DFT-r2SCAN gives Zn₀.₅₄Ge₀.₂W₀.₂In₀.₀₆O₁.₆₃ glass (remark: a learned potential made the glass) a total dielectric constant (electronic + ionic) of 11.7.
DFT-r2SCAN gives silicon aluminum oxynitride glass (Al/(Si+Al) = 0.15, N/(N+O) = 0.2) (remark: a learned potential made the glass) a total dielectric constant (electronic + ionic) of 5.64.
DFT-r2SCAN gives Si₀.₆₅La₀.₃₅O₁.₈₂ glass (remark: a learned potential made the glass) a total dielectric constant (electronic + ionic) of 10.1.
DFT-r2SCAN gives silicon boron yttrium oxynitride glass (B/(Si+B+Y) = 0.14, Y/(Si+B+Y) = 0.09, N/(N+O) = 0.47) (remark: a learned potential made the glass) a total dielectric constant (electronic + ionic) of 7.04.